Simulation summary

| Crystal | Space group | Functional | Remark | Formation enthalpy [eV atom⁻¹] |
|---|---|---|---|---|
| ordered Ta₀.₅Nb₀.₅Zn₃ | P4/mmm | r²SCAN | - | -0.15 |
| ScNaSSe | R3m | SevenNet-0 (machine-learned potential) | - | -1.68 |
| Ca₃SiO | Imma | GAM | - | -1.04 |
| Hg₃CdGe₂Si₂P₈ | C2 | TM | doubtful: it includes the strain energy of another functional's geometry | 0.09 |
| Ag3NbSe2Te2 | Fmm2 | r²SCAN | - | -0.23 |
| Ca2Pt | Fm-3m | SevenNet-l3i5 (machine-learned potential) | - | -0.78 |
| NiCo₃Mn₄ | Amm2 | PET-OMat-S (machine-learned potential) | - | 0.03 |
| SnAgMn₂Se₄ | I4̄2m | LDA | doubtful: it includes the strain energy of another functional's geometry | -0.01 |
| Pb₂CPNIBr | Pm | r²SCAN | - | -0.36 |
| GaTi₂C | R3m | GGA-PBEsol | - | -0.81 |
| Hg₆PbZnSe₈ | Pm | GGA-PBEsol | - | -0.24 |
| GaCrMn₂O₆ | R3 | GGA-PBEsol | - | -1.81 |